Calculated properties

r²SCAN predicts that MoSn15Ge31Si16As (space group P1) (remark: the magnetic order is undecided) has a max. atomic moment of 0.72 Bohr magnetons, a saturation magnetic polarisation J_s of 0.01 T and an energy of the lowest non-ferromagnetic order relative to the ferromagnetic state of 1 meV per magnetic atom.